Formula  Case  Method  Remark  Mo-H bond distance [Å]  Shortest Mo-Mo bond distance [Å]  Longest Mo–Mo bond [Å]
clean Mo(110)  surface Mo atom (bonded to H and 10 Mo; level with the adsorbate-free surface's top heavy atom; one of 2 alike) beside reacted SiH3 (split into SiH (on Mo) and 2 × H (on Mo)), 0.89 nm⁻² coverage  r2SCAN+rVV10  other products may be lower  1.90  2.65  3.15